Simulation summary

Compound, Case, Method, Remark, Result
"polar o-HfO₂ (101) (bulk Pmn2_1, free-standing slab, 6 cation layers)", "indexed on a 3.4 × 5.1 × 3.8 Å cell, 1×2 cell, with 1 × (O²⁻ added on the positive face and O²⁻ taken off on the negative face) per 52 Å² cell", one-shot HSE06 on r2SCAN+rVV10 orbitals and geometries, not checked against measurements; it may have no barrier to the lower form; only metastable; the k-mesh can miss a band edge, ionization energy (IE) of the surface toward which the polarization points 8.60 eV; E_vac − E_VBM at the negative polar surface 8.03 eV; electron affinity (positive polarization face) 3.75 eV; electron affinity (negative polarization face) 3.19 eV; calculated Eg (counting any surface states) 4.8 eV
a free-standing (010) film of 6 cation layers cut from monoclinic (P21/c) Hf0.5Zr0.5O2, "Hf and Zr in alternate planes, with 1 HF taken up on each face per 27 Å² cell", HSE06 on r2SCAN+rVV10 geometries, not checked against measurements; sensitive to the arrangement of H; the k-mesh can miss a band edge, two-surface average ionization energy (IE) 8.64 eV; electron affinity averaged over both surfaces 3.08 eV; calculated Eg (counting any surface states) 5.6 eV
"freestanding ZrO₂ membrane with (101) faces and 5 cation layers, derived from the tetragonal P42/nmc polymorph", "indexing cell 3.6 Å × 3.6 Å × 5.2 Å, HF uptake of 1 per 45 Å² per side", one-shot HSE06 on r2SCAN+rVV10 orbitals and geometries, not checked against measurements; sensitive to the arrangement of H; the k-mesh can miss a band edge, two-surface average ionization energy (IE) 8.38 eV; electron affinity averaged over both surfaces 2.59 eV; calculated Eg (counting any surface states) 5.8 eV
"(0001)-cut slab of B4 (wurtzite, P63mc) GaN with 6 cationic layers and vacuum on both sides", "2×2 supercell, 3 OH⁻ adsorbed on the positive surface and as many H⁺ on the negative surface per 35 Å² cell", r2SCAN+rVV10, the same calculation in HSE06 missed its lab check; sensitive to the arrangement of H; the k-mesh can miss a band edge, ionisation energy from the bulk band edge (polarisation's positive face) 6.98 eV; IE from the bulk valence band edge (P⁻ face) 4.27 eV